First-principles data

| Formula | Space group | Case | Functional | Remark | Result |
|---|---|---|---|---|---|
| perovskite SrZrO3 with 2 Y for Sr and 1 Sr vacancy in 8 formula units | - | lowest arrangement found, stress-free, space group Pm, pseudocubic axes a ≤ b ≤ c, single domain at 0 K and fixed strain | r2SCAN+rVV10 with PBEsol's Born charges and ε∞ | this method missed its lab check | mean static permittivity 28.6; static permittivity along a 31.7; static permittivity along b 27.9; static permittivity along c 26.3 |
| transition state in the aqueous oxidation of the Si-H bond of Si(GeH3)3-H (a cluster model of SiGe) by H2SO5 | - | 3 further explicit waters, etchant at 1 mol/L, its parts already together, one-step oxidation; at this point: Si-O forms, H-O forms, Si-H breaks, O-O breaks and 2 H transfers | ωB97M-V/SMD//B3LYP-D4 | probably too high, as this functional overestimates saddles with a long O-O bond | Si-H Wiberg bond order (bond to the leaving group) 0.67; intrinsic atomic orbital charge on the central Si 0.16 e; intrinsic atomic orbital charge on the leaving H -0.01 e; Si-O Wiberg bond order (forming bond) 0.10 |
| the gas-phase abstraction Ru(Me-amd)2(CO)2 + CH3 → Ru(CH3NC(CH2)NCH3)(Me-amd)(CO)2 + CH4 | - | Me-amd: N,N'-dimethylacetamidinate | PW6B95-D3(BJ)//ωB97X-D3(BJ) | the same calculation in ωB97M-V missed its lab check on activation energies | activation enthalpy at 298 K (from separated reactants, doublet path) 31.7 kJ/mol |
| alpha-Al2O3 | R-3c | complex of a Cl atom occupying an O lattice site and a C atom occupying an Al lattice site, charge +1, spin 1/2, about C1 symmetry, nucleus: Al with 6 O at 1.83 to 1.97 Å, 2.71 Å from the atom with the most spin | DD-PBE0 on HSE06 geometries | - | quadrupole coupling eQVzz/h of ²⁷Al 2.15 MHz; net spin on the atom (in its Voronoi cell) 0.010 electrons |
| InGaZnO4 | P2/m | complex of the In vacancy and an Al atom occupying a Zn lattice site, with its cations ordered, on the In site with 6 O neighbours at a mean 2.19 Å, net spin 1 μB at charge +1 and 2 μB at charge 0, in a metastable form at charge +1 | HSE06 | the same atoms are lower as another defect; may be a broken-symmetry spin state; one charge is never the lowest (negative U); the spin is unsure; from an extrapolated curve; such values missed their lab check | relaxation energy (charge +1, from the geometry of charge 0) 1.13 eV; Huang Rhys factor (charge +1, from the geometry of charge 0) 37 |
| reaction Ru(acac)2(CO)2* → Ru(acac)2(CO)* + CO* on Al-terminated RuAl(100) precovered with 14.9 Al per nm² | - | 1.61 nm² cell, acac: acetylacetonate | optB88-vdW//rev-vdW-DF2 | the same calculation in rev-vdW-DF2 missed its lab check on clean surfaces' barriers; the layer is metastable | energy of the transition state relative to the gas-phase reactant -0.85 eV |
| the reaction SiI3CH3* → SiI2CH3* + I* on Si/Ti-terminated C54-TiSi2(131) (axes a < b < c) | - | - | harmonic transition-state theory on RPBE//rev-vdW-DF2 | an adsorbate has partly split; it probably has a faster way to split; further bonds break past the saddle | log10 of the forward rate constant in s⁻¹ (200 °C) 12.2; log10 of the forward rate constant in s⁻¹ (300 °C) 12.3; log10 of the forward rate constant in s⁻¹ (400 °C) 12.3 |
| α-cristobalite SiO2(101) surface with 4.9 single silanol groups per nm² | - | band of the O-H stretch of weakly hydrogen-bonded OH bonded to Si (the lower in wavenumber of 2 such; one mode per cell) at the reacting site after the step Hf-O-H* + AlMe3 → Hf-O-AlMe2* + CH4 (earlier: HfCl4 binds at O-H and loses Cl as HCl, then H2O replaces the grafted group's Cl with OH, releasing HCl (three times)), 1.6 nm² cell | r2SCAN+rVV10 | the product may have lower forms | mean length of the stretching bonds 0.967 Å; Cartesian force constant between the bond's two atoms (along the bond) 46.8 eV/Å²; hydrogen-bond length from H to C 2.43 Å |